Calculated properties

Q: What does r²SCAN+rVV10 give for layered hexagonal GaN co-doped with 16.7 cat% Mg and 16.7 cat% Si, held flat (pinned to the wurtzite polymorph's (0001) surface mesh, biaxial in-plane strain of -2%, cation disorder from a single Ga<sub>32</sub>Mg<sub>8</sub>Si<sub>8</sub>N<sub>48</sub> SQS)?
A: The effective coordination number (ECN) of Ga is 3.2, the mean bond length around Ga is 1.834 Å, the effective coordination number (ECN) of Mg is 3.6, the mean bond length around Mg is 1.957 Å, the effective coordination number (ECN) of Si is 3.3 and the mean bond length around Si is 1.696 Å.

Q: What does ωB97M-V/SMD//B3LYP-D4 give for the first intermediate in the aqueous cleavage of the Si-O bond of Si(OH)2F-OSi(OH)3 (a cluster model of SiO2) by HF (1 further explicit water, etchant at 1 mol/L, associative path; at this point: adduct)?
A: The Wiberg bond index of the Si–O bond to the leaving group is 0.64, the central Si atomic charge (IAO) is 1.97 e and the net atomic charge of the leaving O from IAO population analysis is -1.03 e.

Task: estimate the result of a collision-limit estimate on CCSD(T)//PBE0-D3(BJ) with Lindemann falloff for the gas-phase reaction PtO → Pt + O (remark: not checked against measurements; a large T1 diagnostic; the program warned about an electronic state; spin-orbit coupling is treated only roughly; a ground state's spin is unsure).
Answer: upper bound on the rate constant as log10(k/s⁻¹), 300 °C, 100 Pa N<sub>2</sub> -26.1

Q: What does rev-vdW-DF2 give for an ordered monolayer of the carboxylic acid C9H18O2 (R-COOH → RCOO* + H*, R = octyl, H* on a surface anion) on bare RuO2(110) (3.4 molecules per nm², 2 per cell) (remark: this kind of calculation missed its lab check; r2SCAN+rVV10's magnetism here may be an artefact; such tilts were far too large; without spin, though the layer may be magnetic)?
A: The mean tilt angle θ of the tails relative to the surface normal is 54.5 °.